First-principles data

Q: What does HSE03 give for Al$_{8}$Sb$_{5}$As$_{3}$ (space group R3) (remark: doubtful: it includes the strain energy of another functional's geometry)?
A: The mixing enthalpy with respect to Pa$\bar{3}$ AlAs and Pa$\bar{3}$ AlSb is 29.21 meV atom⁻¹.

Q: What does PET-MAD-S 1.6 (machine-learned potential) give for Rb$_{2}$IBrF$_{2}$ (space group Cmcm)?
A: The formation enthalpy is -2.05 eV per atom.